Calculated properties

Formula	System	Theory	Shortest Cu–Cu bond length [angstrom]	Maximum bond distance r_max(Cu–Cu) [angstrom]	Cu(surface)-N(adsorbate) bond distance [angstrom]
clean Cu(111) surface	surface Cu atom (bonded to 9 Cu, and to N of the adsorbate; 0.1 Å above the adsorbate-free surface's top heavy atom; one of 2 alike) beside intact adsorbed ethylenediamine, adsorbed at a surface density of 1.14 × 10¹⁴ per cm²	r2SCAN+rVV10	2.54	2.58	2.11